First-principles data

Crystal & Case & Theory & Remark & Result \\
\hline
P atom occupying an W site in amorphous W$_{50}$Si$_{20}$N$_{30}$ & averaged over sites & RPBE on r2SCAN geometries & not checked against measurements; a learned potential made the glass; some hops differ from the host atom's; some hops don't start from their lowest state; only 2 sites gave a value; sites were chosen for an easy hop of the host's atom & attractive interaction energy with a neighbouring W vacancy (negative if repulsive) 0.47 eV; activation energy offset from tungsten self-diffusion by vacancy hopping (migration energy difference minus vacancy binding energy) -0.78 eV \\
Zr atom occupying an W site in amorphous W$_4$N & averaged over sites & PBEsol on r2SCAN geometries & not checked against measurements; a learned potential made the glass; only 1 site gave a value; sites were chosen for an easy hop of the host's atom & attractive interaction energy with a neighbouring W vacancy (negative if repulsive) 0.64 eV; activation barrier for a jump into an adjacent vacant W site 0.07 eV; activation energy offset from tungsten self-diffusion by vacancy hopping (migration energy difference minus vacancy binding energy) -1.93 eV \\
Pd atom occupying an W site in amorphous Ni$_{55}$W$_{45}$ & averaged over sites & PBEsol on r2SCAN geometries & not checked against measurements; a learned potential made the glass; only 1 site gave a value; sites were chosen for an easy hop of the host's atom & attractive interaction energy with a neighbouring W vacancy (negative if repulsive) 0.12 eV; activation barrier for a jump into an adjacent vacant W site 0.44 eV \\
P atom occupying an W site in amorphous Ru$_{46}$W$_{28}$N$_{26}$ & averaged over sites & PBEsol on r2SCAN geometries & not checked against measurements; a learned potential made the glass; some hops differ from the host atom's; only 1 site gave a value; sites were chosen for an easy hop of the host's atom & attractive interaction energy with a neighbouring W vacancy (negative if repulsive) 1.24 eV; activation energy offset from tungsten self-diffusion by vacancy hopping (migration energy difference minus vacancy binding energy) 0.26 eV \\